First-principles data

| Formula | Space group | Case | Theory | Remark | Result |
|---|---|---|---|---|---|
| NiAs-type SnPt | P6_3/mmc | (11-20) biaxial strain, ε∥ = +1.6%, ε⊥ = 0 | PBEsol | - | frequency of the lowest Γ-point optical mode (negative values denote imaginary frequencies) 69.56 cm⁻¹ |
| V3Ba2O9 | P2_1 | +2.25% strain along the [001] axis, no transverse cell relaxation | PBEsol | - | frequency of the lowest Γ-point optical mode (negative values denote imaginary frequencies) 51.78 cm⁻¹ |
| RuCrVTa | P4mm | - | MACE-MPA-0 (machine-learned potential) | - | frequency of the lowest Γ-point optical mode (negative values denote imaginary frequencies) 120.7 cm⁻¹ |
| RuLa2KO6 | C2/m | - | SevenNet-l3i5 (machine-learned potential) | not the ground state | frequency of the lowest Γ-point optical mode (negative values denote imaginary frequencies) 74.89 cm⁻¹ |
| Hg2SSe | I4_1/amd | P = 2 GPa | optB88-vdW | - | frequency of the lowest Γ-point optical mode (negative values denote imaginary frequencies) 29.03 cm⁻¹ |
| AlSc3GeO8 | Cm | - | r2SCAN | - | frequency of the lowest Γ-point optical mode (negative values denote imaginary frequencies) 105.4 cm⁻¹; direction-averaged optical dielectric constant 3.891; direction-averaged n(0) 1.973 |
| Au3Sr2Ge | R-3m | (0001) plane strained biaxially by -1.5% | r2SCAN | - | frequency of the lowest Γ-point optical mode (negative values denote imaginary frequencies) 33.88 cm⁻¹ |
| InLuSi2O7 | C2 | - | MACE-MPA-0 (machine-learned potential) | - | frequency of the lowest Γ-point optical mode (negative values denote imaginary frequencies) 99.04 cm⁻¹ |